MACE-MPA-0 (machine-learned potential) gives the (100) surface of CaNiCN in P4/nmm (8.6 Å film) a surface formation energy of 1.09 J/m^2. r2SCAN gives a (101)-oriented anti-rutile Ti2N surface (10.2 Å film) a surface formation energy of 2.74 J/m^2. HSEsol predicts that a (100)-oriented Fr4RbBr5 surface in Immm, No. 71 (5.1 Å film) (remark: doubtful: it includes the strain energy of another functional's geometry) has a surface formation energy of 0.15 J/m^2. r²SCAN+rVV10 gives a (100)-oriented Mg4NiO5 surface in C2/m, No. 12 (4.3 Å film) (remark: doubtful: it includes the strain energy of another functional's geometry) a surface formation energy of 3.59 J/m^2. PET-OMat-S (machine-learned potential) predicts that a (110)-oriented Rh3NiGa2 surface in P4/mmm, No. 123 (4.2 Å film) has a surface formation energy of 1.47 J/m^2. PBEsol gives a (0001)-oriented ScZr3In3 surface in P63/m, No. 176 (12.2 Å film) a surface formation energy of 1.30 J/m^2. HSE06 predicts that a (010)-oriented In2ZrTe3 surface in C2/m, No. 12 (12.8 Å film) (remark: doubtful: it includes the strain energy of another functional's geometry) has a surface formation energy of 0.43 J/m^2. HISS predicts that the (010) surface of TlHgCl3 in Pnma (4.3 Å film) (remark: doubtful: it includes the strain energy of another functional's geometry) has a surface formation energy of 0.08 J/m^2. r²SCAN+SOC predicts that a (100)-oriented MgRh2Zn2 surface in P4/mbm, No. 127 (10.3 Å film) has a surface formation energy of 1.71 J/m^2. LDA gives a (100)-oriented Y6CSe3S2 surface in C2/m, No. 12 (9.5 Å film) (remark: doubtful: it includes the strain energy of another functional's geometry) a surface formation energy of 1.44 J/m^2. HISS gives a (100)-oriented LaIr2GaGe surface in P4/nmm, No. 129 (8.4 Å film) (remark: doubtful: it includes the strain energy of another functional's geometry) a surface formation energy of 1.54 J/m^2. SG4 predicts that the (110) surface of BeCd2O3 in Cmc21 (5.0 Å film) (remark: doubtful: it includes the strain energy of another functional's geometry) has a surface formation energy of 1.16 J/m^2. PET-MAD-S 1.6 (machine-learned potential) gives a (100)-oriented In4GaP4As surface in I-4m2, No. 119 (6.2 Å film) a surface formation energy of 0.76 J/m^2. HSE06 predicts that a (110)-oriented TaMo8 surface in I4/mmm, No. 139 (20.0 Å film) (remark: doubtful: it includes the strain energy of another functional's geometry) has a surface formation energy of 3.31 J/m^2. r²SCAN+SOC gives the (110) surface of MgLaZnIn in F-43m (10.2 Å film) (remark: doubtful: it includes the strain energy of another functional's geometry) a surface formation energy of 0.81 J/m^2. PBEsol gives a (110)-oriented Sc2RuIn surface in P4/mmm, No. 123 (4.6 Å film) a surface formation energy of 1.49 J/m^2. optB86b-vdW predicts that the (110) surface of MoRh4 in I4/m (8.5 Å film) (remark: doubtful: it includes the strain energy of another functional's geometry) has a surface formation energy of 2.97 J/m^2. r2SCAN gives the (001) surface of Y4Ga2N in I4/mmm (7.4 Å film) a surface formation energy of 0.79 J/m^2. r2SCAN gives the (110) surface of Fe3Co2Pd in P4/mmm (5.8 Å film) a surface formation energy of 2.28 J/m^2. PBEsol predicts that a (10-10)-oriented Mg2Pd3Sb surface in P-3m1, No. 164 (7.8 Å film) has a surface formation energy of 1.16 J/m^2. PBEsol predicts that a (010)-oriented MgCdSSe surface in Pmc21, No. 26 (21.5 Å film) has a surface formation energy of 0.37 J/m^2. PET-MAD-S 1.6 (machine-learned potential) predicts that a (11-20)-oriented Sr2BiI surface in R-3m, No. 166 (4.9 Å film) has a surface formation energy of 0.47 J/m^2. PBEsol predicts that the (100) surface of Zr4NiGa in I422 (6.7 Å film) has a surface formation energy of 2.02 J/m^2. LDA gives the (11-20) surface of pilsenite (Bi4Te3) in R-3m, No. 166 (4.5 Å film) (remark: doubtful: it includes the strain energy of another functional's geometry) a surface formation energy of 0.40 J/m^2.